Computed values

wurtzite ZnO [P63mc], N on O's site, charge +2, spin 1/2, about Cs symmetry, nucleus: Zn with 4 O at 1.92 to 2.00 Å, 2.68 Å from the atom with the most spin by DD-PBE0 on HSE06 geometries (remark: this charge is never the stable one; the isotropic part lacks core polarization) -> isotropic hyperfine coupling constant of ⁶⁷Zn -5.31 MHz, Zn-67 anisotropic HFCC A_dip (A∥ = A_iso + 2A_dip) -0.45 MHz
InGaZnO4 [P2/m], interstitial F, Ga and Zn ordered in rows, charge +2, spin 3/2, about Cs symmetry, nucleus: Zn with 5 O at 1.95 to 2.24 Å, 4.98 Å from the atom with the most spin, mean of 2 alike by r2SCAN on HSE06 geometries (remark: the isotropic part lacks core polarization) -> isotropic hyperfine coupling constant of ⁶⁷Zn -7.80 MHz, Zn-67 anisotropic HFCC A_dip (A∥ = A_iso + 2A_dip) 0.90 MHz